First-principles data

[r2SCAN+rVV10] Pt2SnTiS8 [P3m1], Vac_{Pt}⁰ (site 2 of 2), periodic cell with 36 atoms: calculated occupied-unoccupied gap = 0.000 eV
[DFT-LDA] TiS2 [P6_3mc], free-standing 2D crystal, number of layers: 2 (remark: doubtful): workfunction = 5.99 eV
[Stillinger-Weber (force field)] Zn4HgS3Te2 [R3m]: lowest Γ-point phonon frequency excluding acoustic modes (imaginary reported as negative) = 37.58 1/cm
[r2SCAN meta-GGA] Y2Pt10Al3Ga [Amm2]: average DOS within approximately ±0.4 eV of the Fermi level = 0.227 states/eV per atom, energy relative to the composition-weighted average of YPt5Al2 and YPt5Ga2 in their I4/mmm forms = 0.548 meV atom⁻¹